Relaxed structures from a DFT study of the reaction H2* + Cl* → HCl* + H* on Si-terminated CoSi2(111) precovered with 9.9 Cl per nm²

They can include metastable forms and reference structures, such as a clean host or a free molecule. Learned potentials proposed many of the starting structures, and made any amorphous part.

A slab (Cl11Co36Si72), relaxed in rev-vdW-DF2 with the first 54 atoms held:
119
Lattice="11.3475 0 0 -5.6737 9.8272 0 0 0 27.5" pbc="T T F"
Si 0 2.184 6
Si 3.783 2.184 6
Si 7.565 2.184 6
Si -1.891 5.46 6
Si 1.891 5.46 6
Si 5.674 5.46 6
Si -3.782 8.735 6
Si 0 8.735 6
Si 3.783 8.735 6
Co 1.891 1.092 6.772
Co 5.674 1.092 6.772
Co 9.456 1.092 6.772
Co 0 4.368 6.772
Co 3.783 4.368 6.772
Co 7.565 4.368 6.772
Co -1.891 7.643 6.772
Co 1.891 7.643 6.772
Co 5.674 7.643 6.772
Si 0 0 7.544
Si 3.783 0 7.544
Si 7.565 0 7.544
Si -1.891 3.276 7.544
Si 1.891 3.276 7.544
Si 5.674 3.276 7.544
Si -3.783 6.552 7.544
Si 0 6.552 7.544
Si 3.783 6.552 7.544
Si 1.891 1.092 9.088
Si 5.674 1.092 9.088
Si 9.456 1.092 9.088
Si 0 4.368 9.088
Si 3.783 4.368 9.088
Si 7.565 4.368 9.088
Si -1.891 7.643 9.088
Si 1.891 7.643 9.088
Si 5.674 7.643 9.088
Co 0 0 9.861
Co 3.783 0 9.861
Co 7.565 0 9.861
Co -1.891 3.276 9.861
Co 1.891 3.276 9.861
Co 5.674 3.276 9.861
Co -3.783 6.552 9.861
Co 0 6.552 9.861
Co 3.783 6.552 9.861
Si 0 2.184 10.633
Si 3.783 2.184 10.633
Si 7.565 2.184 10.633
Si -1.891 5.46 10.633
Si 1.891 5.46 10.633
Si 5.674 5.46 10.633
Si -3.782 8.735 10.633
Si 0 8.735 10.633
Si 3.783 8.735 10.633
Si 1.907 3.259 12.159
Si 5.702 3.264 12.173
Si 9.444 3.262 12.176
Si -3.772 6.565 12.171
Si -0.007 6.552 12.161
Si 3.811 6.569 12.164
Si -5.667 9.82 12.184
Si -1.864 9.815 12.178
Si 1.9 9.818 12.188
Co 1.91 5.476 12.919
Co -0.002 2.17 12.964
Co 3.809 2.164 12.955
Co 7.574 2.166 12.997
Co -1.919 5.46 12.972
Co 5.706 5.465 12.955
Co 0.013 8.709 12.97
Co 3.79 8.74 12.982
Co -3.763 8.752 12.955
Si 0.009 4.375 13.545
Si 3.794 4.371 13.574
Si 1.895 1.118 13.711
Si 5.691 1.075 13.734
Si -1.891 7.642 13.735
Si 1.917 7.64 13.73
Si 5.683 7.642 13.696
Si 9.46 1.092 13.765
Si 7.549 4.334 13.755
Si 3.824 2.169 15.241
Si -1.992 5.429 15.248
Si 1.904 5.475 15.21
Si 5.659 5.455 15.249
Si 0.031 8.664 15.228
Si -3.771 8.801 15.206
Si -0.015 2.246 15.271
Si 7.558 2.167 15.313
Si 3.774 8.721 15.274
Co 3.766 4.349 15.807
Co -0.043 4.431 15.77
Co 1.874 1.193 16.04
Co 5.708 7.656 16.001
Co 5.682 1.014 16.054
Co 9.489 1.11 16.099
Co 7.498 4.292 16.119
Co 1.947 7.618 16.105
Co -1.917 7.654 16.119
Si 0.041 0.044 16.509
Si 3.765 0.001 16.539
Si -0.041 6.481 16.54
Si 7.54 6.553 16.547
Si 5.537 3.232 16.744
Si -1.823 3.336 16.729
Si 1.826 3.43 16.667
Si 3.853 6.449 16.714
Si 1.901 9.754 16.712
Cl 2.763 0.818 18.226
Cl 5.947 0.246 18.262
Cl 8.938 0.558 18.317
Cl 7.283 5.338 18.253
Cl 1.111 6.967 18.251
Cl 5.925 8.672 18.263
Cl -1.981 7.59 18.41
Cl 1.751 3.698 18.738
Cl 5.199 3.184 18.812
Cl -1.515 3.555 18.791
Cl 4.036 6.271 18.796
